Computed values

[r²SCAN+rVV10//rev-vdW-DF2] reaction HI* → H* + I* on Ir(111) precovered with 1.9 (MeCp) per nm², 1.61 nm² surface supercell (remark: the same calculation in rev-vdW-DF2 missed its lab check on clean surfaces' barriers; the saddle is mainly another motion than the bond's breaking): activation barrier from the adsorbed reactant = 0.23 eV, reverse activation barrier from the separately adsorbed products = 2.20 eV
[LDA] polar o-ZrO₂ with 12.5% of the cations replaced by Sc and 3.12% of the O sites left vacant as compensation, film orientation (001), biaxial strain +2%, one Zr₂₈Sc₄O₆₂ SQS, switching path: uniform, via tetragonal (remark: not checked against measurements; the polar phase is strongly distorted; the tetragonal structure is distorted): energy of the reversed state relative to the start, with the dopants left in place = 4.3 meV per formula unit, spontaneous polarization (half the charge switched along c) = 38.6 μC/cm²
[RPBE//r²SCAN+rVV10] hydroxylated α-quartz SiO₂(0001) (9.7 geminal silanols/nm²), etch step (*O)SiF3 + CH3F(g) → *OCH3 + SiF4(g) (CH3F breaking the last Si-O back bond; once the site has reacted with 1 HF), 1.44 nm² supercell (remark: not checked against measurements; a better way to the gas may need less; other bonds change too): desorption energy of the gaseous product = -0.09 eV
[r²SCAN on HSE06 geometries] 4H-silicon carbide (P6₃mc), C antisite on the Si site next to a substitutional N impurity at the C site, 4H crystal, complex on hexagonal (h) carbon and cubic (k) silicon sites, Q = 0, electron spin 1/2, roughly Cs geometry: net spin on all the C atoms = 0.73 electrons, net spin on all the N atoms = 0.02 electrons, net spin on all the Si atoms = 0.24 electrons
[harmonic transition-state theory on optB88-vdW//rev-vdW-DF2] CH₃CHCHC(CH₃)O* → CH₃CCHC(CH₃)O* + H* on Al/Cu-terminated η2-CuAl(001) (axes b < c < a) (remark: the same calculation in rev-vdW-DF2 missed its lab check on barriers): log10 of the forward rate constant in s⁻¹ (200 °C) = 0.0, log10 of the forward rate constant in s⁻¹ (300 °C) = 2.4, log10 of the forward rate constant in s⁻¹ (400 °C) = 4.1, log10 of the backward rate constant in s⁻¹ (300 °C, per site at unit coverages) = 8.7, log10 of the reaction probability per collision from the gas (300 °C) = 0.0
[ωB97M-V//ωB97X-D3(BJ)] gaseous CoCp(PMe3)⁺, quartet, cation of: (cyclopentadienyl)(trimethylphosphine)cobalt (remark: the doublet is spin-contaminated, so the true gap may differ much): electronic energy of the doublet relative to the quartet = 0.48 eV
[HSE06] N replacing Si near the interface of SiO₂ on Si(001), 2.9 Å into the Si from interface 2, at a site bonded to 4 Si, Fermi level at the VBM of Si, against N2 molecules and Si (remark: one site in one model; not checked against measurements): formation energy (charge +1) = 1.48 eV, formation energy (charge 0) = 1.62 eV, formation energy (charge -1) = 2.49 eV
[r²SCAN+rVV10//rev-vdW-DF2] reaction SiH₃CH₃* → SiH₂CH₃* + H* on Si-terminated tetragonal WSi₂(112) precovered with 4.8 CH₃ per nm², 1.24 nm² surface supercell (remark: the same calculation in rev-vdW-DF2 missed its lab check on clean surfaces' barriers; the surface itself rearranges; the layer rearranges into a higher form than its reference, and a lower one may exist; the barrier may be too low, as DFT didn't follow the whole path; DFT didn't follow the whole path; it binds differently on the clean surface): energy of the transition state less that on the clean surface, both relative to the gas = 0.52 eV
[r²SCAN+rVV10] Si(111), each top Si atom capped by one F, after adsorption of 10.4 F nm⁻², reaction HF(g) → F(surface) + 1/2 H2(g), surface unit cell of 1.15 nm² (remark: this method missed its lab check on metals; a rebuilt layer, which a real surface needn't reach): mean reaction energy (from zero up to this coverage) = -1.27 eV
[LC-ωPBE-D3(BJ)/SMD//B3LYP-D4] solution-phase hydrolysis, assisted by acetic acid, of the Si-N bond of Si(NH₂)₃-N(SiH₃)₂ as a cluster model of silicon nitride, explicit solvation by 3 further H2O, 1 mol dm⁻³ etchant, by an associative mechanism (remark: this method missed its lab check; the change with temperature is unreliable; probably overstates the barrier, as another protonated group would leave first; ωB97M-V's Si-N barriers are far below those from measured etch rates): log10 of the Eyring rate per bond in s⁻¹ (80 °C, 1 mol/L of etchant) = 3.7
[LDA] Zn,W-codoped polar orthorhombic ZrO₂ (Pca2₁) with 3.12% Zn and 3.12% W on the cation sites, fully relaxed, one Zr₃₀ZnWO₆₄ SQS, uniform switching through the tetragonal P4_2/nmc structure (remark: the same calculation in r2SCAN+rVV10 missed its lab check; real films switch at far lower fields): intrinsic coercive field from the path's steepest slope (forward) = 8.5 MV/cm, intrinsic coercive field from the path's steepest slope (backward) = 9.1 MV/cm
[r²SCAN+rVV10] bilayer of GaSe-type GaInTe2 (Te-Ga-In-Te from the bottom) on GaSe-type GaInTe2 (Te-In-Ga-Te from the bottom) with its upper layer shifted 7/12 of the cell's long diagonal from AbbA AccA stacking, sites lettered from the bottom, anions in capitals, AbbA BaaB is at 1/3 (remark: not checked against measurements): energy relative to AbbA BaaB stacking = 10.03 meV per unit cell, interlayer spacing between the facing atomic planes = 3.541 Å